Calculated properties

Formula  Case  Theory  Remark  Density of states within about 0.2 eV of the Fermi level [states/eV per atom]
NiSn  (11-20)-oriented film, ~14 Å thick, outermost Sn replaced by Al  DFT-PBEsol  doubtful  0.466